{"formula": "adsorbate-free MgO(100)", "case": "ligand transfer O* + TaF5 → O-TaF4* + F*, which hands F to a top Mg atom (originally bonded to 5 O), 1.41 nm^2 surface supercell", "xc": "r²SCAN+rVV10", "remark": "the saddle may be that of another motion", "zero-point correction to the activation barrier (from the adsorbed state) [eV]": -0.02, "zero-point correction to the transition-state energy (relative to the separated reactants) [eV]": 0.02}
{"formula": "atomic N adsorbed on GaN(10-10), with one NH2 on each top Ga and one H on each top N", "case": "adsorbate density 1.01 nm^-2", "xc": "RPBE-D3//r²SCAN+rVV10", "remark": "not checked against measurements; at best metastable, as a reacted form is lower in r2SCAN+rVV10", "adsorption energy (negative if bound) [eV]": -1.46, "adsorption energy (against half a free N2 molecule) [eV]": 3.60}
{"formula": "amorphous 1:2:1 indium-gallium-zinc oxide", "case": "O atom (bonded to 2 Ga and 1 Zn; 2.91 Å from the defect) at an O vacancy holding one H (charge -1; as H on metal; the missing O was bonded to 2 In and 1 Ga; nearest metals Zn at 1.6 Å, Ga at 1.7 Å, In at 2.3 Å, In at 2.5 Å and In at 3.7 Å)", "xc": "LAK on r²SCAN geometries", "remark": "such values missed their lab check; a learned potential made the glass; metals trap two of the electrons, and in HSE06 such forms are almost never as stable as charge +1", "quadrupole coupling C_Q of ¹⁷O [MHz]": -4.90}
{"formula": "amorphous InZnO_x (In/Zn = 1/2)", "case": "O atom (bonded to 3 Zn at 1.86 to 1.90 Å), pristine structure from quench run 6", "xc": "HSE06 on r²SCAN geometries", "remark": "such values missed their lab check; a learned potential made the glass; the sign means little, as η is near 1", "quadrupole coupling C_Q of ¹⁷O [MHz]": -3.05}
{"formula": "one excess Ir atom in hydrogenated a-SiN at 20 at.% H", "case": "defect charge +1, ensemble average over cells", "xc": "r2SCAN meta-GGA", "remark": "not checked against measurements; the glass is a bond-switching model; a lower path may be missing", "barrier to migrate 10 Å from its lowest site [eV]": 4.25}
{"formula": "amorphous InGaO_x (In/Ga = 2/1)", "case": "O atom (neighbours Ga at 1.90 Å (which has 5 O), Ga at 1.91 Å (4 O), In at 2.25 Å (6 O), In at 2.43 Å (6 O); 3.97 Å from the defect) at an O vacancy (charge +2; the missing O was bonded to 1 In and 2 Ga; nearest metals Ga at 2.1 Å, In at 2.4 Å, Ga at 2.6 Å, In at 3.3 Å and In at 3.3 Å)", "xc": "LAK with a full core hole on r²SCAN geometries", "remark": "such values missed their lab check; a learned potential made the glass", "shift of the onset of the O K-edge absorption (relative to the same atom without the defect) [eV]": 0.30, "shift of the centroid of the O K-edge absorption (relative to the same atom without the defect) [eV]": 0.04}
{"formula": "complex formed by MoF₅ and SiH₃N(CH₃)₂ in the gas phase before they exchange ligands to produce Mo(N(CH₃)₂)F₄ and SiH₃F", "case": "total electron spin 1/2", "xc": "PBE0-D3(BJ)//ωB97X-D3(BJ)", "remark": "not checked against measurements", "enthalpy at 298 K relative to the separated reactants [kJ/mol]": -118.8}
{"formula": "monoclinic hafnium oxide", "sg": "P2₁/c", "case": "Si_{Hf}–V_{O} complex, O sublattice position coordinated by 3 Hf atoms, mean separation 2.08 Å, total spin magnetization 1 μB (charge state -1), 0 μB (charge state -2)", "xc": "HISS", "remark": "such values missed their lab check", "relaxation energy (charge -1, from the geometry of charge -2) [eV]": 0.88, "Huang Rhys factor (charge -1, from the geometry of charge -2)": 24, "effective phonon energy (charge -1, along the -1/-2 configuration coordinate) [meV]": 29, "relaxation energy (charge -2, from the geometry of charge -1) [eV]": 0.82, "Huang Rhys factor (charge -2, from the geometry of charge -1)": 23, "effective phonon energy (charge -2, along the -1/-2 configuration coordinate) [meV]": 28}